{"formula": "As2Ba2MnO2Zn2", "sg": "I4/mmm", "case": "moments aligned ferromagnetically", "xc": "WC", "average DOS within approximately ±0.4 eV of the Fermi level [states/eV per atom]": 0.290, "spin polarization near EF [%]": -66.56, "largest local spin magnetic moment μ_spin [μB]": 3.818}
{"formula": "ordered YSc0.5Ga0.5N2", "sg": "Cmmm", "xc": "DFT (PBEsol)", "average electron effective mass [mₑ]": 0.22}
{"formula": "KNdO2", "sg": "R-3m", "case": "+1% biaxial strain parallel to (10-10)", "xc": "DFT (PBEsol)", "volume [Å³/atom]": 17.2}
{"formula": "C2H7ClN4O5", "sg": "P21/c", "case": "at 2 GPa", "xc": "TASK", "calculated E_gap [eV]": 6.02}
{"formula": "BiF6Rh", "sg": "R-3", "xc": "DFT (r2SCAN)", "remark": "doubtful: it relaxed to a cell whose proportions differ from the given one's by over 8%", "formation energy [eV/atom]": -2.17}
{"formula": "Au3Ge", "sg": "Pm-3m", "xc": "rMS-RPBEl", "volume [Å³/atom]": 17.5}
{"formula": "C10H6Te2", "sg": "P-1", "case": "-1.2% biaxial strain parallel to (001)", "xc": "M06-HF", "calculated direct gap Eg,dir [eV]": 7.984}
{"formula": "Br2Cl2Cs2F2Pb", "sg": "Fmmm", "xc": "DFT (r2SCAN)", "remark": "doubtful", "directional harmonic mean hole mass ⟨1/mh*⟩⁻¹ [mₑ]": 1.305}
{"formula": "Ga5PAs4", "sg": "Imm2", "case": "-1.5% biaxial strain in the (001) plane", "xc": "DFT (LDA)", "volume [Å³/atom]": 21.5}
{"formula": "In2O3", "sg": "C2/m", "xc": "DFT (r2SCAN)", "directional harmonic mean hole mass ⟨1/mh*⟩⁻¹ [mₑ]": 1.223}
{"formula": "B6Co12La", "sg": "R-3m", "xc": "DFT (r2SCAN)", "remark": "doubtful", "B0 [GPa]": 213}
{"formula": "Se8W2Zr", "sg": "P-3m1", "xc": "r2SCAN+D3(BJ)", "volume [Å³/atom]": 28.9}